Ru adatom on pseudomorphic 2 ML Co/Cu(111) | r2SCAN+rVV10 (remark: not checked against measurements; the added element's arrangement is assumed) | minimum activation energy for surface diffusion by hopping 0.047 eV
a single Ir adatom on Ru(0001), with a full layer of H in fcc hollows | rev-vdW-DF2 (remark: the same calculation in r2SCAN+rVV10 missed its lab check on barriers; the adatom is metastable, as it's lower once it enters or rearranges the surface; it may sink or react before it hops) | minimum activation energy for surface diffusion by hopping 1.047 eV
Si adatom on Ni(111) | r2SCAN+rVV10 (remark: this method missed its lab check on barriers) | minimum activation energy for surface diffusion by hopping 0.116 eV
isolated W adatom on 1 ML pseudomorphic Nb/W(110) | DFT (PBEsol) (remark: not checked against measurements; functionals disagree on its spin; the added element's arrangement is assumed) | minimum activation energy for surface diffusion by hopping 0.464 eV
single Mo adatom on Ta(110) with Pt in a quarter of its top layer | r2SCAN+rVV10 (remark: not checked against measurements; the added element's arrangement is assumed) | minimum activation energy for surface diffusion by hopping 1.476 eV | activation barrier for atomic exchange between the adatom and the surface layer 1.306 eV
single Ni adatom on monolayer MoS2 under 1.5% of biaxial tension | HSE06//r2SCAN+rVV10 (remark: the same calculation in r2SCAN+rVV10 missed its lab check on barriers) | minimum activation energy for surface diffusion by hopping 0.741 eV
isolated Ru adatom on a pseudomorphic W monolayer on Mo(110) | r2SCAN+rVV10 (remark: not checked against measurements; the added element's arrangement is assumed) | minimum activation energy for surface diffusion by hopping 0.860 eV
single Ru adatom on clean TiN(100) | RPBE (remark: the same calculation in r2SCAN+rVV10 missed its lab check on barriers; the program warned about an electronic state) | minimum activation energy for surface diffusion by hopping 0.391 eV
isolated W adatom on a pseudomorphic Ru monolayer on Rh(111) | RPBE (remark: not checked against measurements; the added element's arrangement is assumed) | minimum activation energy for surface diffusion by hopping 0.515 eV
isolated C adatom on single-layer WSe2 | DFT (PBEsol) (remark: the same calculation in r2SCAN+rVV10 missed its lab check on barriers; the adatom is metastable, as it's lower once it enters or rearranges the surface; it may sink or react before it hops) | minimum activation energy for surface diffusion by hopping 2.541 eV
single chlorine atom supported on bare α-Al2O3(0001) | HSE06//r2SCAN+rVV10 (remark: the same calculation in r2SCAN+rVV10 missed its lab check on barriers) | minimum activation energy for surface diffusion by hopping 0.604 eV
a single Ir adatom on Ti(0001) under 1.5% of biaxial compression | r2SCAN+rVV10 (remark: not checked against measurements) | minimum activation energy for surface diffusion by hopping 0.289 eV
isolated F adatom on clean β-Mo2N(001) | rev-vdW-DF2 (remark: the same calculation in r2SCAN+rVV10 missed its lab check on barriers) | minimum activation energy for surface diffusion by hopping 0.349 eV
single Cu adatom on 1 ML pseudomorphic Cu/Co(0001) | r2SCAN+rVV10 (remark: not checked against measurements; the added element's arrangement is assumed) | minimum activation energy for surface diffusion by hopping 0.045 eV
isolated Mo adatom on the clean (001) surface of tetragonal β-Mo2N-type W2N | rev-vdW-DF2 (remark: the same calculation in r2SCAN+rVV10 missed its lab check on barriers; the adatom is metastable, as it's lower once it enters or rearranges the surface; the surface is metastable, as it has a lower form) | minimum activation energy for surface diffusion by hopping 0.996 eV
isolated Mo adatom on F-passivated Si(111) with one F per top-layer Si atom | rev-vdW-DF2 (remark: the same calculation in r2SCAN+rVV10 missed its lab check on barriers; the adatom is metastable, as it's lower once it enters or rearranges the surface; it may sink or react before it hops; functionals disagree on its spin; an idealized termination) | minimum activation energy for surface diffusion by hopping 1.095 eV
Mo adatom on Ir(111) | r2SCAN+rVV10 (remark: this method missed its lab check on barriers) | minimum activation energy for surface diffusion by hopping 0.575 eV
individual cobalt atom on otherwise adsorbate-free NiSi(010) (Pnma indexing, smallest lattice constant b) | RPBE (remark: the same calculation in r2SCAN+rVV10 missed its lab check on barriers; functionals disagree on its spin; the thin slab distorts; the surface is metastable, as it has a lower form) | minimum activation energy for surface diffusion by hopping 1.265 eV | adatom migration barrier for hopping in the second most favorable direction 2.175 eV